Computed values

[ωB97M-V/SMD//B3LYP-D4] Si-Si bond cleavage in SiH2(OH)-Si(SiH3)3 (a cluster model of silicon) by HF in aqueous solution, 3 extra explicit H2O, [etchant] = 1 M, associative pathway (remark: this method missed its lab check; the vibrations don't confirm a saddle): ΔEel(TS2, Si–Si cleavage) vs. separated reactants = -10.5 kJ mol⁻¹
[ωB97M-V/SMD//B3LYP-D4] aqueous cleavage of the Al-O bond of Al(OH)2(H2O)-OAl(OH)2(H2O) (a cluster model of Al2O3) by oxalic acid, 3 additional explicit water molecules, 1 M etchant, pathway in which the metal first binds the incoming group (remark: this method missed its lab check; no saddle was found, so a constrained structure stands in for it; includes the metal's uptake of water; the metal may hold too few waters; forms with a further bridge, which can be much lower, were left out): E_elec of the Al–O bond-forming transition state TS2 relative to the sum of the isolated reactant energies = -96.7 kJ mol⁻¹
[ωB97M-V/SMD//B3LYP-D4] Zr–N bond cleavage in Zr(OH)3-NHZr(OH)3 (a cluster model of an oxidized zirconium nitride surface) by HCl in aqueous solution, via initial addition of the incoming ligand to the metal, 1 M etchant as a preformed complex, 3 added explicit waters (remark: this method missed its lab check; no saddle was found, so a constrained structure stands in for it; includes the metal's uptake of water; the metal may hold too few waters; forms with a further bridge, which can be much lower, were left out): electronic energy change from the isolated reactants to transition state 2 (Zr-N bond dissociation) = -180.8 kJ mol⁻¹
[ωB97M-V/SMD//B3LYP-D4] HF2⁻-mediated Ge–Si bond scission in the SiGe model cluster Ge(SiH3)(OH)2-SiH3 in water, 1 further explicit water, etchant at 1 mol/L, associative path (remark: this method missed its lab check; no saddle was found, so a constrained structure stands in for it; with so few waters the separated reactants lie too high, so the etchant seems too reactive): electronic energy change from the isolated reactants to transition state 2 (Ge-Si bond dissociation) = 74.6 kJ mol⁻¹
[ωB97M-V/SMD//B3LYP-D4] aqueous oxidation of the Si-C bond of SiF3-CH3 (a cluster model of a low-k organosilicate) by HO2⁻, 3 more waters included explicitly, 1 mol dm⁻³ etchant, oxidation proceeds stepwise (remark: this method missed its lab check; probably too high, as this functional overestimates saddles with a long O-O bond): electronic energy of the second transition state relative to the separated reactants (Si-O forms, C-O forms, Si-C breaks, O-O breaks and H transfer) = 51.5 kJ/mol
[ωB97M-V/SMD//B3LYP-D4] splitting of the germanium–hydrogen bond of GeH(SiH3)(OH)–H (a cluster mimicking SiGe) by the OH⁻ anion in water, 3 extra explicit H2O, [etchant] = 1 M, associative pathway (remark: this method missed its lab check; no saddle was found, so a constrained structure stands in for it): electronic energy change from the isolated reactants to transition state 2 (Ge-H bond dissociation) = 38.8 kJ mol⁻¹
[ωB97M-V/SMD//B3LYP-D4] HO2⁻ oxidation of the germanium–hydrogen bond of GeH(GeH3)F-H, a cluster representing germanium, in aqueous medium, 3 more waters included explicitly, 1 mol dm⁻³ etchant, oxidation proceeds stepwise (remark: this method missed its lab check; probably too high, as this functional overestimates saddles with a long O-O bond): electronic energy of the second transition state relative to the separated reactants (H-O forms, Ge-H breaks and O-O breaks) = 51.8 kJ/mol
[ωB97M-V/SMD//B3LYP-D4] aqueous reaction in which H2O2 oxidizes the germanium cluster model Ge(GeH3)F2-H at its Ge–H bond, 3 more waters included explicitly, 1 mol dm⁻³ etchant, oxidation proceeds stepwise (remark: this method missed its lab check; probably too high, as this functional overestimates saddles with a long O-O bond): electronic energy of the second transition state relative to the separated reactants (H-O forms, Ge-H breaks and O-O breaks) = 76.4 kJ/mol
[ωB97M-V/SMD//B3LYP-D4] the aqueous oxidation of the Si-C bond of SiF3-CH3 (a cluster model of a low-k organosilicate) by H2O2, 3 further explicit waters, etchant at 1 mol/L, multistep oxidation (remark: this method missed its lab check; probably too high, as this functional overestimates saddles with a long O-O bond): electronic energy of the second transition state relative to the separated reactants (C-O forms, Si-C breaks and O-O breaks) = 89.0 kJ/mol
[ωB97M-V/SMD//B3LYP-D4] wet-etch step in which H3PO4 in water breaks the Ge-O bond of the SiGe cluster model GeH2(SiH3)-OH, 3 extra explicit H2O, [etchant] = 1 M, associative pathway (remark: this method missed its lab check; no saddle was found, so a constrained structure stands in for it): electronic energy change from the isolated reactants to transition state 2 (Ge-O bond dissociation) = -43.2 kJ mol⁻¹
[ωB97M-V/SMD//B3LYP-D4] H2O2 oxidation of the Ge–Ge linkage of GeF3-GeH3 (a molecular model of germanium) in water, 3 more waters included explicitly, 1 mol dm⁻³ etchant, oxidation proceeds stepwise (remark: this method missed its lab check; the vibrations don't confirm a saddle): electronic energy of the second transition state relative to the separated reactants (Ge-O forms and 2 H transfers) = -5.5 kJ/mol
[ωB97M-V/SMD//B3LYP-D4] the aqueous cleavage of the Si-Si bond of SiH3-SiH3 (a cluster model of silicon) by F⁻ with NH4⁺, 3 further explicit waters, etchant at 1 mol/L, its parts already together, associative path (remark: this method missed its lab check; no saddle was found, so a constrained structure stands in for it): ΔEel(TS2, Si–Si cleavage) vs. separated reactants = 40.6 kJ mol⁻¹, TS3 electronic energy referenced to the free reactants (Si-O bond-forming step) = 46.5 kJ mol⁻¹